{"compound": "an O vacancy with added H near the interface of amorphous HfO2 on amorphous InGa3Zn2O8", "system": "0.7 Å into the amorphous InGa3Zn2O8 from interface 2", "method": "HISS", "remark": "one site in one model; the glass itself may hold the carrier; the passivant doesn't stay bonded at the defect; a nearby site is lower; a lower state of another sort isn't counted; includes a wider rearrangement of the stack; its depth differs with its charge; the same calculation in HSE06 missed its lab check", "ε(+3/+1) − E_VBM, a-InGa3Zn2O8 [eV]": 3.55}